Simulation summary

Within HISS, Ge2MgRu2 (I4/mmm) is found to have a lowest zone-center optical phonon frequency (negative if imaginary) of 116.1 1/cm.
Within PBEsol, ordered Cd0.5Zn0.5Te (I-42d) is found to have a formation enthalpy of -0.4 eV per atom.
Within HSE06, Ag3S2Se2V (Cmm2) (on the lattice of Na3VS2Se2) is found to have a calculated minimum vertical band gap of 1.900 eV.
Within r2SCAN, CaInAlGe2 (P3m1) is found to have a mean atomic volume of 23 Å3/atom.